First-principles data

Ga6Cu2As3PTe4 in Fmm2 / DFT (r2SCAN) / computed band-gap energy 0.43 eV
InAuPt2La3Mg2(010) in Amm2, t_film = 6.6 Å / hybrid DFT (HSE06) / computed band-gap energy 0.00 eV
Ga2CaSiN4(100) in I-42m, t_film = 7.4 Å / GW (G0W0 from r2SCAN) / computed band-gap energy 1.58 eV
MoV(110) in Fd-3m, t_film = 17.2 Å / HSE12s / computed band-gap energy 0.00 eV
CuPd2Fe(100) in I4/mmm, t_film = 7.8 Å / hybrid DFT (HSE06) / computed band-gap energy 0.00 eV
Zn2AgAu2Sr(10-10) in P-3m1, t_film = 15.4 Å / DFT (r2SCAN) / computed band-gap energy 0.00 eV
Cu3Rh(100) in I4/mmm, t_film = 5.5 Å / hybrid DFT (HSE06) / computed band-gap energy 0.00 eV
CuPt2Co(110) in P4/mmm, t_film = 5.7 Å / DFT (LDA) / computed band-gap energy 0.00 eV
ScAgF4 in P21/c, (010) surface, 10.3 Å film / hybrid DFT (HSE06) / computed band-gap energy 4.26 eV
Sc2TeSe in R-3m / GAM / computed band-gap energy 0.00 eV
Ga4CuIr2Sr(11-20) in R-3m, t_film = 6.3 Å / vdW-DF-cx / computed band-gap energy 0.00 eV
AuRuTi2(110) in P4/mmm, t_film = 4.3 Å / DFT (r2SCAN) / computed band-gap energy 0.00 eV
Cd3SSe2(10-10) in P6_3mc, t_film = 11.0 Å / HSEsol / computed band-gap energy 1.96 eV
MgPd3 in Fmmm / hybrid DFT (HSE06) / computed band-gap energy 0.00 eV
Pd2LaBaP2(11-20) in P-3m1, t_film = 4.2 Å / hybrid DFT (HSE06) / computed band-gap energy 0.00 eV
CuCr3TiTe8 in R3m / vdW-DF-C09 / computed band-gap energy 0.00 eV
BaNCOI in Pnma / DFT (PBEsol) / computed band-gap energy 4.48 eV
BiSn3Au3(0001) in R-3, t_film = 12.1 Å / HISS / computed band-gap energy 0.00 eV
PdK2S2(100) in Pbam, t_film = 13.6 Å / DFT (r2SCAN) / computed band-gap energy 0.60 eV
Sc4GaGeC2 in P-6m2 / hybrid DFT (HSE06) / computed band-gap energy 0.00 eV
Cu4NiCo(11-20) in P3m1, t_film = 5.0 Å / DFT (r2SCAN) / computed band-gap energy 0.00 eV
Pd2YSb, slab cut parallel to the (11-20) plane, thickness: approx. 11 Å, indexing: ordered cell, substitution: Ni for outermost Pd / hybrid DFT (HSE06) / computed band-gap energy 0.00 eV
Sc2ZrCoCu2Al3 in Amm2, (010) surface, 17.0 Å film / hybrid DFT (HSE06) / computed band-gap energy 0.00 eV
Sc5Si2Te2(110) in Cmce, t_film = 12.9 Å / HSE12 / computed band-gap energy 0.00 eV
Mg2AlSbO6 in R3 / DD-r2SCANH / computed band-gap energy 6.38 eV
Rh3Ru, slab cut parallel to the (100) plane, roughly 8 Å in thickness, outermost Ru sites occupied by Co / hybrid DFT (HSE06) / computed band-gap energy 0.00 eV
AlIn2NP2(010) in Imm2, t_film = 5.9 Å / HISS / computed band-gap energy 0.62 eV
Na3Ba2CaSb2Bi in Amm2 / hybrid DFT (HSE06) / computed band-gap energy 1.39 eV
Nb2FeO6 in C2/m / hybrid DFT (HSE06) / computed band-gap energy 3.09 eV [expt.: Nb2FeO6 (columbite, Pbcn): optical gap = 2.08 eV (Fe2+ to Nb5+ charge-transfer transition)]
Zn2Au4FeMn in P4/mmm / DFT (PBEsol) / computed band-gap energy 0.00 eV
IrSnSe in P21/c, (100) surface, 11.8 Å film / N12-SX / computed band-gap energy 0.60 eV
ReEuBa2O6(110) in Fm-3m, t_film = 6.0 Å / hybrid DFT (HSE06) (remark: not the ground state; doubtful) / computed band-gap energy 1.21 eV